{"compound": "pyrochlore Sc2Si2O7", "space_group": "Fd-3m", "system": "Cl on O's site, site 48f at 0.43 0.12 0.12, in the growth that favours it most", "method": "r²SCAN with HSE06 band edges", "remark": "further charges may be stable", "formation energy with Fermi level at valence band top (charge +1) [eV]": 0.15, "formation energy with Fermi level at valence band top (charge 0) [eV]": 5.04}
{"compound": "m-ZrO2", "system": "Co-for-Zr substitution, in the growth that favours it most", "method": "r²SCAN with HSE06 band edges", "formation energy with Fermi level at valence band top (charge -3) [eV]": 11.62}